Task: estimate the B3PW91 result for Ba3As2Sb (space group P-62m).
Answer: computed band gap 1.20 eV

Q: What does r2SCAN give for Sc2S2Te (space group Immm)?
A: The computed band gap is 1.13 eV.

Q: What does HISS give for NbCo (space group R-3m)?
A: The computed band gap is 0.00 eV.

Q: What does HSE06 give for TlKIn2O2 (space group Cm) (at 4 GPa)?
A: The computed band gap is 0.00 eV.

Q: What does HSE06 give for Co2PdPtMn8 (space group C2/m) (on the lattice of Co2PdPtNi8)?
A: The computed band gap is 0.00 eV.

Q: What does HSE06 give for ordered Mg0.25Hg0.75Se0.75Te0.25 (space group P3m1) (+1.5% equibiaxial strain in (11-20))?
A: The computed band gap is 0.00 eV.

Task: estimate the HSE06 result for Ca3Hf2Se7 (space group I4/mmm).
Answer: computed band gap 0.50 eV

Task: estimate the HSEsol result for SrScIr2Ga2 (space group P-3m1).
Answer: computed band gap 0.00 eV